Calculations on Mg2VO3 (C2/m) with DFT-PBEsol yield an avg. NN distance at the Mg site (6 neighbors) of 2.087 Å.